Simulation summary

| formula | symmetry | system | method | density of states within about 0.2 eV of the Fermi level [states/eV per atom] |
|---|---|---|---|---|
| RuMo5 | P4/mmm | on the lattice of Ta5Ru | OFR2 | 1.104 |